DFT results

compound & symmetry & theory & E_f [eV atom⁻¹] \\
\hline
rhombohedral Ba2CdP2O8 & R-3m, #166 & r²SCAN & -2.71 \\
rhombohedral Ge3Ir2Te3 & R-3, #148 & r²SCAN & -0.40 \\
tetragonal Ga10Co14Fe6Rb & P-4m2, #115 & r²SCAN & -0.19 \\
monoclinic Dy9Nd6H4O15F11 & Cm, #8 & r²SCAN & -3.70 \\
Ba3PbSn4O12 & P4mm & r²SCAN & -2.23 \\
monoclinic In4Mg2SeS7 & Cm, #8 & r²SCAN & -1.02 \\
rhombohedral CuRhSr2 & R3m, #160 & r2SCAN+rVV10 & -0.18 \\
tetragonal CuBiOI2 & P4/nmm, #129 & HSE06+D3 & -0.70 \\
CaBiZnO2(AsO4) & Pnma & r²SCAN & -1.91 \\
monoclinic AlGaO3 & - & r²SCAN & -2.70 \\
tetragonal Pd5TaTe2 & I4/mmm, #139 & r²SCAN & -0.44 \\
orthorhombic Bi4Mo12W30Rb & Fmmm, #69 & r²SCAN & 0.07 \\